{"compound": "ZnBeTe2", "space_group": "Pmn2_1", "system": "for T = 300 K", "method": "r2SCAN+rVV10", "lattice thermal conductivity (a) [W/(m K)]": 20, "lattice thermal conductivity (b) [W/(m K)]": 15, "lattice thermal conductivity (c) [W/(m K)]": 16}
{"compound": "double perovskite Sr2InTaO6", "method": "DFT (r2SCAN)", "rms displacement along one axis at 0 K (Sr) [Å]": 0.041, "rms displacement along one axis at 0 K (In) [Å]": 0.031, "rms displacement along one axis at 0 K (Ta) [Å]": 0.026, "rms displacement along one axis at 0 K (O) [Å]": 0.059}